## tetragonal Al1 Mn1 Si1 (I4mm), (110) surface plane, 4.2 Å film
vdW-DF-C09 results
net magnetization: 0.66 Bohr magnetons per atom

## monoclinic Al2 As2 Ga5 P5 (Cm), V_P⁰ center (site 4 of 5), 28-atom cell, from the pure elements
r²SCAN results
E_f: 4.15 eV

## monoclinic ordered Ga0.6Al0.4P (C2), (100) surface plane, 8.6 Å film
r2SCAN+D3(BJ) results
remark: doubtful: it includes the strain energy of another functional's geometry
γ_surf: 1.61 J/m²

## Pt2Pd3 (I4/mmm), neutral Pt vacancy, 25-atom cell, Pd-rich
OFR2 results
remark: doubtful: it includes the strain energy of another functional's geometry
E_f: 1.31 eV

## orthorhombic Ge1 In2 Pd5 (Pbam), (100) surface plane, 11.2 Å film
v2-sregTM results
work function Φ: 4.44 eV

## CsIBr2 (R-3m), (10-10) surface, 11.1 Å film
GGA-PBEsol results
γ_surf: 0.10 J/m²

## LiNbO3-type MgSnO3
GGA-PBEsol results
atomic volume: 11.2 Å3/atom

## Ga3Al2N4P (Cm), Ge substituting for Ga (next to 4 N), 1 in 9
GGA-PBEsol results
near-Fermi-level density of states (DOS, window half-width ≈ 0.4 eV): 0.144 states/eV per atom

## orthorhombic Al2 Cu1 Ni2 Ti1 (Amm2), B_i⁰ center, 24-atom cell
r²SCAN results
near-Fermi-level density of states (DOS, window half-width ≈ 0.4 eV): 0.608 states/eV per atom

## tetragonal ordered PdIn0.5Ga0.5 (P4/mmm)
r²SCAN results
atomic volume: 16.0 Å3/atom

## triclinic C3 Hf2 Zr2 (P-1), (001) surface plane, 16.8 Å film
GGA-PBEsol results
work function Φ: 3.06 eV

## Mo1 Se4 Ta1, atomically thin sheet
r2SCAN+SOC results
ionisation energy: 5.48 eV

## monoclinic Cd6 Cl17 K6 O1 (C2)
GGA-PBEsol results
max. atomic spin moment m_s: 0.795 μB

## tetragonal ordered TiVGe0.5Si0.5 (P4mm), Zr_V center, 1 in 8
PET-OMat-S (machine-learned potential) results
substitutional energy: 0.83 eV

## orthorhombic Ag7 Ga2 Zn2 (Imm2)
r²SCAN results
atomic volume: 16.7 Å3/atom

## trigonal Mo3 Se7 Ta1 Te1 (P3m1), Br_Te center, 1 in 4
MACE-MPA-0 (machine-learned potential) results
remark: doubtful: it includes the strain energy of another functional's geometry
substitutional energy: 0.15 eV